- tetragonal Rb$_{2}$GeH$_{5}$F in I4mm: DFT-LDA electron band mass 0.51 m_e
- rhombohedral ZrSi$_{4}$C$_{5}$ in R3m: GGA-PBEsol electron band mass 0.31 m_e